DFT (LDA) predicts that trigonal Ba3CoV2O9 [P-3m1, #164] has a density of states within about 0.4 eV of the Fermi level of 0.214 states/eV per atom, a spin polarisation near the Fermi level of -94.72 % and a largest spin moment on one atom of 2.496 μB.
DFT-r2SCAN gives orthorhombic VPd4Au3 [Fmmm, #69] ((001) biaxial strain, ε = -3%) (remark: doubtful: the cells may be in different spin or electronic states, so their differences needn't come from the stated change) a density of states within about 0.4 eV of the Fermi level of 0.715 states/eV per atom, a largest spin moment on one atom of 1.933 μB, an energy relative to the unstrained cell of 10.49 meV/atom and a mean in-plane stress, positive in tension of -4.677 GPa.